r2SCAN run on InGaZnO4 (amorphous, low density, 5.24 g/cm³), O vacancy holding one H (charge 0; as H on metal; the missing O was bonded to 2 Ga and 2 Zn; nearest metals Ga at 1.7 Å, Zn at 2.5 Å, Ga at 2.9 Å, In at 3.3 Å and Zn at 3.5 Å) (remark: not checked against measurements; a learned potential made the glass; this form is never the stable one in HSE06) finished: rms width of the whole ESR spectrum from In, Ga and H hyperfine coupling = 584.4 mT, overall ESR hyperfine broadening from In, Ga and H nuclei (standard deviation σ, single dominant nucleus excluded) = 9.6 mT, unpaired-spin participation ratio relative to the cell size (about 170 atoms) = 0.026
LAK on r2SCAN geometries run on amorphous In-Ga mixed oxide with a molar In-to-Ga ratio of 1:5, O vacancy (charge +1; the missing O was bonded to 3 Ga; nearest metals Ga at 1.7 Å, Ga at 2.7 Å, Ga at 2.7 Å, Ga at 3.2 Å and Ga at 3.3 Å) (remark: not checked against measurements; a learned potential made the glass; this form is never the stable one in HSE06) finished: rms width of the whole ESR spectrum from In, Ga and H hyperfine coupling = 167.6 mT, overall ESR hyperfine broadening from In, Ga and H nuclei (standard deviation σ, single dominant nucleus excluded) = 22.0 mT, unpaired-spin participation ratio relative to the cell size (about 180 atoms) = 0.020